Simulation summary

[PBE0-D4//rev-vdW-DF2] solid Ni(C4H11NO)(acac)2 (C4H11NO has SMILES CN(C)CCO), crystal of discrete molecules packed in P-1, 2 f.u. in the primitive cell (remark: the same calculation in rev-vdW-DF2 missed its lab check on differences between like compounds; melting and decomposition are ignored; this method overstates metal-organics' vapor pressures, on average over tenfold): log10 VP (Pa, 25 °C) = -4.3, log10 VP (Pa, 125 °C) = 1.6, log10 VP (Pa, 175 °C) = 3.6, log10 VP (Pa, 225 °C) = 5.1, T_sub at a vapor pressure of 1 Torr = 410 K
[PBE0-D4//rev-vdW-DF2] solid Zn2(C5Me5)2, crystal of discrete molecules packed in P-1, 2 f.u. in the primitive cell (remark: the same calculation in rev-vdW-DF2 missed its lab check on differences between like compounds; melting and decomposition are ignored; this method overstates metal-organics' vapor pressures, on average over tenfold; a very soft mode may overstate the entropy and pressure): log10 VP (Pa, 25 °C) = -1.3, log10 VP (Pa, 100 °C) = 2.7, log10 VP (Pa, 150 °C) = 4.5, log10 VP (Pa, 200 °C) = 5.9, T_sub at a vapor pressure of 1 Torr = 361 K
[rev-vdW-DF2] solid In(CH2tBu)(acac)(Me) (CH2tBu has SMILES CC(C)(C)[CH2-]), crystal of discrete molecules packed in P21/c, 4 f.u. in the primitive cell (remark: this method missed its lab check on differences between like compounds; melting and decomposition are ignored; this method overstates metal-organics' vapor pressures, on average over tenfold; this functional's sublimation energies depend on the pseudopotentials): log10 VP (Pa, 25 °C) = -0.2, log10 VP (Pa, 75 °C) = 2.4, log10 VP (Pa, 125 °C) = 4.3, T_sub at a vapor pressure of 1 Torr = 343 K
[r2SCAN+rVV10//rev-vdW-DF2] solid Fe(C7H7O)2 (C7H7O has SMILES CC([O-])=C1C=CC=C1), crystal of discrete molecules packed in P21/c, 4 f.u. in the primitive cell (remark: the same calculation in rev-vdW-DF2 missed its lab check on differences between like compounds; melting and decomposition are ignored): log10 VP (Pa, 25 °C) = -6.5, log10 VP (Pa, 125 °C) = -0.6, log10 VP (Pa, 175 °C) = 1.3, log10 VP (Pa, 225 °C) = 2.9, T_sub at a vapor pressure of 1 Torr = 472 K
[PBE0-D4//rev-vdW-DF2] solid Ga(acac)(Me)2, molecular crystal, space group P-1, 2 formula units per primitive cell, hypothetical packing copied from the In analogue (remark: the same calculation in rev-vdW-DF2 missed its lab check on differences between like compounds; melting and decomposition are ignored; this method overstates metal-organics' vapor pressures, on average over tenfold): log10 VP (Pa, -50 °C) = -1.0, log10 VP (Pa, 0 °C) = 2.2, log10 VP (Pa, 25 °C) = 3.4, log10 VP (Pa, 50 °C) = 4.4, T_sub at a vapor pressure of 1 Torr = 271 K
[PBE0-D4//rev-vdW-DF2] solid In(hfac)(Me)2, ordered model of a disordered molecular solid, I41/a symmetry, primitive-cell Z = 8 (remark: the same calculation in rev-vdW-DF2 missed its lab check on differences between like compounds; melting and decomposition are ignored; this method overstates metal-organics' vapor pressures, on average over tenfold; the volume may be wrong, to judge by measurements; a free molecule has an imaginary mode): log10 VP (Pa, -50 °C) = 1.0, log10 VP (Pa, 0 °C) = 4.1, log10 VP (Pa, 25 °C) = 5.3, log10 VP (Pa, 50 °C) = 6.3, T_sub at a vapor pressure of 1 Torr = 239 K
[r2SCAN-D4//rev-vdW-DF2] solid Cu2(iPr-guan)2, crystalline molecular solid of C2221 symmetry, 2 formula units per primitive unit cell (remark: the same calculation in rev-vdW-DF2 missed its lab check on differences between like compounds; melting and decomposition are ignored; this method overstates metal-organics' vapor pressures, on average over tenfold): log10 VP (Pa, 25 °C) = -2.8, log10 VP (Pa, 100 °C) = 1.3, log10 VP (Pa, 150 °C) = 3.2, log10 VP (Pa, 200 °C) = 4.7, T_sub at a vapor pressure of 1 Torr = 393 K
[rev-vdW-DF2] solid-state SbCl5, molecular crystal, space group C2221 (remark: this method missed its lab check on differences between like compounds; melting and decomposition are ignored; this functional's sublimation energies depend on the pseudopotentials): log10 VP (Pa, -50 °C) = -0.7, log10 VP (Pa, 0 °C) = 1.7, log10 VP (Pa, 25 °C) = 2.7, log10 VP (Pa, 50 °C) = 3.4, T_sub at a vapor pressure of 1 Torr = 283 K
[PBE0-D4//rev-vdW-DF2] solid InBr3, layered structure, space group C2/m, 2 formula units per primitive cell (remark: the same calculation in rev-vdW-DF2 missed its lab check on differences between like compounds; melting and decomposition are ignored; the volume may be wrong, to judge by measurements): log10 VP (Pa, 25 °C) = -10.2, log10 VP (Pa, 200 °C) = -0.8, log10 VP (Pa, 250 °C) = 0.7, log10 VP (Pa, 300 °C) = 2.1, T_sub at a vapor pressure of 1 Torr = 576 K
[rev-vdW-DF2] solid Sn(tBu)2(C5H4NSe)2 (C5H4NSe has SMILES [Se-]c1ccccn1), molecular crystal, space group C2, 1 formula unit per primitive cell (remark: this method missed its lab check on differences between like compounds; melting and decomposition are ignored; this method overstates metal-organics' vapor pressures, on average over tenfold; this functional's sublimation energies depend on the pseudopotentials): log10 VP (Pa, 25 °C) = -8.2, log10 VP (Pa, 175 °C) = 0.1, log10 VP (Pa, 225 °C) = 1.8, log10 VP (Pa, 275 °C) = 3.1, T_sub at a vapor pressure of 1 Torr = 510 K
[PBE0-D4//rev-vdW-DF2] solid Zr2(C6H18N4Si)2(NMe2)4 (C6H18N4Si has SMILES CN(C)[Si]([N-2])(N(C)C)N(C)C), molecular crystal, space group C2/c, 2 formula units per primitive cell (remark: the same calculation in rev-vdW-DF2 missed its lab check on differences between like compounds; melting and decomposition are ignored; this method overstates metal-organics' vapor pressures, on average over tenfold): log10 VP (Pa, 25 °C) = -3.4, log10 VP (Pa, 175 °C) = 4.4, log10 VP (Pa, 225 °C) = 5.9, log10 VP (Pa, 275 °C) = 7.1, T_sub at a vapor pressure of 1 Torr = 391 K
[r2SCAN-D4//rev-vdW-DF2] solid Zn2(S2CNEt2)4, crystal of discrete molecules packed in P21/c, 2 f.u. in the primitive cell (remark: the same calculation in rev-vdW-DF2 missed its lab check on differences between like compounds; melting and decomposition are ignored; this method overstates metal-organics' vapor pressures, on average over tenfold): log10 VP (Pa, 25 °C) = -6.4, log10 VP (Pa, 175 °C) = 1.8, log10 VP (Pa, 225 °C) = 3.5, log10 VP (Pa, 275 °C) = 4.8, T_sub at a vapor pressure of 1 Torr = 456 K
[PBE0-D4//rev-vdW-DF2] solid Al(C2H6Te)Cl3 (C2H6Te has SMILES C[Te]C), molecular crystal, space group Pbcm, 4 formula units per primitive cell (remark: the same calculation in rev-vdW-DF2 missed its lab check on differences between like compounds; melting and decomposition are ignored; this method overstates metal-organics' vapor pressures, on average over tenfold): log10 VP (Pa, 25 °C) = -1.2, log10 VP (Pa, 50 °C) = 0.2, log10 VP (Pa, 100 °C) = 2.3, log10 VP (Pa, 150 °C) = 3.9, T_sub at a vapor pressure of 1 Torr = 369 K
[r2SCAN+rVV10//rev-vdW-DF2] solid Cu(thd)2, crystal of discrete molecules packed in P21/c, 2 f.u. in the primitive cell (remark: the same calculation in rev-vdW-DF2 missed its lab check on differences between like compounds; melting and decomposition are ignored; a very soft mode may overstate the entropy and pressure): log10 VP (Pa, 25 °C) = -7.1, log10 VP (Pa, 125 °C) = -0.5, log10 VP (Pa, 175 °C) = 1.7, log10 VP (Pa, 225 °C) = 3.4, T_sub at a vapor pressure of 1 Torr = 460 K
[r2SCAN+rVV10//rev-vdW-DF2] solid Zr(BH4)4, molecular crystal, space group P-43m, 1 formula unit per primitive cell (remark: the same calculation in rev-vdW-DF2 missed its lab check on differences between like compounds; melting and decomposition are ignored; the crystal has an imaginary mode): log10 VP (Pa, -25 °C) = 2.6, log10 VP (Pa, 25 °C) = 4.3, log10 VP (Pa, 75 °C) = 5.6, T_sub at a vapor pressure of 1 Torr = 238 K
[r2SCAN-D4//rev-vdW-DF2] solid In2(C7H10F6NO2)2(Me)4 (C7H10F6NO2 has SMILES COCCNCC([O-])(C(F)(F)F)C(F)(F)F), crystal of discrete molecules packed in P21/c, 2 f.u. in the primitive cell (remark: the same calculation in rev-vdW-DF2 missed its lab check on differences between like compounds; melting and decomposition are ignored; this method overstates metal-organics' vapor pressures, on average over tenfold): log10 VP (Pa, 25 °C) = -3.7, log10 VP (Pa, 100 °C) = 0.6, log10 VP (Pa, 150 °C) = 2.6, log10 VP (Pa, 200 °C) = 4.2, T_sub at a vapor pressure of 1 Torr = 410 K
[rev-vdW-DF2] solid-state SiF4, hypothetical molecular crystal built by substitution in the Ge analogue's structure, I-43m, 1 f.u. in the primitive cell (remark: this method missed its lab check on differences between like compounds; melting and decomposition are ignored; this functional's sublimation energies depend on the pseudopotentials): log10 VP (Pa, -175 °C) = -2.5, log10 VP (Pa, -125 °C) = 2.7, log10 VP (Pa, -75 °C) = 5.2, log10 VP (Pa, 25 °C) = 7.6, T_sub at a vapor pressure of 1 Torr = 140 K
[PBE0-D4//rev-vdW-DF2] solid-state Hf(NO3)4, molecular crystal, P21/c symmetry, primitive-cell Z = 4, hypothetical structure with the Ti analogue as template (remark: the same calculation in rev-vdW-DF2 missed its lab check on differences between like compounds; melting and decomposition are ignored): log10 VP (Pa, -25 °C) = 1.8, log10 VP (Pa, 25 °C) = 4.2, log10 VP (Pa, 75 °C) = 5.9, T_sub at a vapor pressure of 1 Torr = 254 K
[PBE0-D4//rev-vdW-DF2] solid Zn2(C6H14NO)2(Et)2 (C6H14NO has SMILES CC([O-])CCN(C)C), crystal of discrete molecules packed in P-1, 2 f.u. in the primitive cell (remark: the same calculation in rev-vdW-DF2 missed its lab check on differences between like compounds; melting and decomposition are ignored; this method overstates metal-organics' vapor pressures, on average over tenfold; the volume may be wrong, to judge by measurements): log10 VP (Pa, 25 °C) = -1.4, log10 VP (Pa, 125 °C) = 3.5, log10 VP (Pa, 175 °C) = 5.1, log10 VP (Pa, 225 °C) = 6.3, T_sub at a vapor pressure of 1 Torr = 364 K
[rev-vdW-DF2] solid Al(C4H11N)(Me)Cl2 (C4H11N has SMILES CC(C)(C)N), crystalline molecular solid of P212121 symmetry, 4 formula units per primitive unit cell (remark: this method missed its lab check on differences between like compounds; melting and decomposition are ignored; this method overstates metal-organics' vapor pressures, on average over tenfold; this functional's sublimation energies depend on the pseudopotentials): log10 VP (Pa, 25 °C) = -3.4, log10 VP (Pa, 100 °C) = 0.5, log10 VP (Pa, 150 °C) = 2.3, log10 VP (Pa, 200 °C) = 3.7, T_sub at a vapor pressure of 1 Torr = 417 K
[PBE0-D4//rev-vdW-DF2] solid C8H20Sb2 (SMILES C[CH2][Sb]([CH2]C)[Sb]([CH2]C)[CH2]C), molecular crystal, space group P-1, 2 formula units per primitive cell (remark: the same calculation in rev-vdW-DF2 missed its lab check on differences between like compounds; melting and decomposition are ignored; the crystal's bond lengths may be wrong, to judge by measurements): log10 VP (Pa, 25 °C) = -0.1, log10 VP (Pa, 50 °C) = 1.3, log10 VP (Pa, 100 °C) = 3.4, log10 VP (Pa, 150 °C) = 5.0, T_sub at a vapor pressure of 1 Torr = 342 K
[r2SCAN-D4//rev-vdW-DF2] solid Ti2(C6H15NSi)2(NMe2)4 (C6H15NSi has SMILES CC(C)(C)[Si](C)(C)[N-2]), crystal of discrete molecules packed in P21/c, 2 f.u. in the primitive cell (remark: the same calculation in rev-vdW-DF2 missed its lab check on differences between like compounds; melting and decomposition are ignored; this method overstates metal-organics' vapor pressures, on average over tenfold): log10 VP (Pa, 25 °C) = -3.5, log10 VP (Pa, 125 °C) = 2.1, log10 VP (Pa, 175 °C) = 4.0, log10 VP (Pa, 225 °C) = 5.5, T_sub at a vapor pressure of 1 Torr = 398 K
[PBE0-D4//rev-vdW-DF2] solid-state SiBr4, crystal of discrete molecules packed in P21/c, 4 f.u. in the primitive cell (remark: the same calculation in rev-vdW-DF2 missed its lab check on differences between like compounds; melting and decomposition are ignored): log10 VP (Pa, -50 °C) = -1.9, log10 VP (Pa, 0 °C) = 0.9, log10 VP (Pa, 25 °C) = 1.9, log10 VP (Pa, 50 °C) = 2.8, T_sub at a vapor pressure of 1 Torr = 305 K
[r2SCAN-D4//rev-vdW-DF2] solid Al(C9H11F6N2O)(Me)2 (C9H11F6N2O has SMILES CN(C)CCN=C(C=C([O-])C(F)(F)F)C(F)(F)F), molecular crystal, space group P21/c, 4 formula units per primitive cell, hypothetical packing copied from the In analogue, an ordered model of a disordered crystal (remark: the same calculation in rev-vdW-DF2 missed its lab check on differences between like compounds; melting and decomposition are ignored; this method overstates metal-organics' vapor pressures, on average over tenfold): log10 VP (Pa, 25 °C) = 0.3, log10 VP (Pa, 75 °C) = 2.7, log10 VP (Pa, 125 °C) = 4.5, T_sub at a vapor pressure of 1 Torr = 334 K
[r2SCAN+rVV10//rev-vdW-DF2] solid Hf(C9H27Si4)(NMe2)3 (C9H27Si4 has SMILES C[Si](C)(C)[Si-]([Si](C)(C)C)[Si](C)(C)C), crystal of discrete molecules packed in R3c, 2 f.u. in the primitive cell (remark: the same calculation in rev-vdW-DF2 missed its lab check on differences between like compounds; melting and decomposition are ignored): log10 VP (Pa, 25 °C) = -6.4, log10 VP (Pa, 125 °C) = -0.3, log10 VP (Pa, 175 °C) = 1.7, log10 VP (Pa, 225 °C) = 3.2, T_sub at a vapor pressure of 1 Torr = 462 K
[r2SCAN-D4//rev-vdW-DF2] solid Si2H6O (SMILES [SiH3]O[SiH3]), crystalline molecular solid of P212121 symmetry, 4 formula units per primitive unit cell (remark: the same calculation in rev-vdW-DF2 missed its lab check on differences between like compounds; melting and decomposition are ignored): log10 VP (Pa, -150 °C) = -1.7, log10 VP (Pa, -100 °C) = 3.0, log10 VP (Pa, -50 °C) = 5.6, log10 VP (Pa, 25 °C) = 7.7, T_sub at a vapor pressure of 1 Torr = 161 K
[PBE0-D4//rev-vdW-DF2] solid-state CdCl2, layered structure, space group R-3m, 1 formula unit per primitive cell (remark: the same calculation in rev-vdW-DF2 missed its lab check on differences between like compounds; melting and decomposition are ignored): log10 VP (Pa, 25 °C) = -16.7, log10 VP (Pa, 400 °C) = 0.1, log10 VP (Pa, 450 °C) = 1.0, log10 VP (Pa, 500 °C) = 1.8, T_sub at a vapor pressure of 1 Torr = 795 K
[PBE0-D4//rev-vdW-DF2] solid Zn(tmeda)Cl2, crystal of discrete molecules packed in P21/c, 4 f.u. in the primitive cell (remark: the same calculation in rev-vdW-DF2 missed its lab check on differences between like compounds; melting and decomposition are ignored; this method overstates metal-organics' vapor pressures, on average over tenfold): log10 VP (Pa, 25 °C) = -4.2, log10 VP (Pa, 150 °C) = 1.6, log10 VP (Pa, 200 °C) = 3.0, log10 VP (Pa, 250 °C) = 4.2, T_sub at a vapor pressure of 1 Torr = 440 K
[r2SCAN-D4//rev-vdW-DF2] solid Ni(S2CNEt2)2, crystal of discrete molecules packed in P21/c, 2 f.u. in the primitive cell (remark: the same calculation in rev-vdW-DF2 missed its lab check on differences between like compounds; melting and decomposition are ignored; this method overstates metal-organics' vapor pressures, on average over tenfold): log10 VP (Pa, 25 °C) = -8.4, log10 VP (Pa, 225 °C) = 2.1, log10 VP (Pa, 275 °C) = 3.5, log10 VP (Pa, 325 °C) = 4.7, T_sub at a vapor pressure of 1 Torr = 499 K
[r2SCAN-D4//rev-vdW-DF2] solid Ga(C7H13N)Cl2H (C7H13N has SMILES C1CN2CCC1CC2), molecular crystal, space group Pbcm, 4 formula units per primitive cell (remark: the same calculation in rev-vdW-DF2 missed its lab check on differences between like compounds; melting and decomposition are ignored; this method overstates metal-organics' vapor pressures, on average over tenfold): log10 VP (Pa, 25 °C) = -2.4, log10 VP (Pa, 100 °C) = 1.1, log10 VP (Pa, 150 °C) = 2.7, log10 VP (Pa, 200 °C) = 4.0, T_sub at a vapor pressure of 1 Torr = 403 K
[r2SCAN-D4//rev-vdW-DF2] solid Sn(iPr-amd)2, molecular solid, Pbca (No. 61), 8 formula units per unit cell (remark: the same calculation in rev-vdW-DF2 missed its lab check on differences between like compounds; melting and decomposition are ignored; this method overstates metal-organics' vapor pressures, on average over tenfold): log10 VP (Pa, 25 °C) = -1.8, log10 VP (Pa, 100 °C) = 2.0, log10 VP (Pa, 150 °C) = 3.8, log10 VP (Pa, 200 °C) = 5.2, T_sub at a vapor pressure of 1 Torr = 375 K
[r2SCAN-D4//rev-vdW-DF2] solid Sn(OCH2tBu)2, molecules joined by long bonds, space group P1, 2 formula units per primitive cell (remark: the same calculation in rev-vdW-DF2 missed its lab check on differences between like compounds; melting and decomposition are ignored; this method overstates metal-organics' vapor pressures, on average over tenfold; the molecule's bonding changes as it leaves the crystal): log10 VP (Pa, 25 °C) = -10.3, log10 VP (Pa, 225 °C) = 1.1, log10 VP (Pa, 275 °C) = 2.7, log10 VP (Pa, 325 °C) = 3.9, T_sub at a vapor pressure of 1 Torr = 529 K